Computed values

Compound & Symmetry & Functional & Volume [Å³/atom] \\
\hline
Mn3Mo2O8 & P1 & r2SCAN & 11.3 \\